Computed values

| Compound | Space group | Method | Result |
|---|---|---|---|
| LiNiF₄ | C2/m, monoclinic | r²SCAN+U shifted to the HSE06 gap | refractive index at 589 nm for light polarized at 30° to a 1.52; index of refraction at 589 nm for light polarized 33° from the c-axis 1.76; b-axis refractive index at 589 nm 1.82 |
| NaAgCdCl₄ | Imma, orthorhombic | r²SCAN+rVV10 shifted to the HSE06 gap | real part of the refractive index for E ∥ a at 589 nm 1.80; b-axis refractive index at 589 nm 1.80; refractive index along the c axis at 589 nm 1.82 |
| Ca₂CuUS₅ | Cmc2₁, orthorhombic | r²SCAN shifted to the HSE06 gap | real part of the refractive index for E ∥ a at 589 nm 2.88; b-axis refractive index at 589 nm 3.13; refractive index along the c axis at 589 nm 2.56 |
| C12H14ClN5O2S | P-1 | r²SCAN+rVV10 shifted to the HSE06 gap | refractive index at 589 nm for light polarized at 28° to a 1.58; index of refraction at 589 nm along a principal axis tilted 22° from b 1.81; index of refraction at 589 nm for light polarized 20° from the c-axis 1.97 |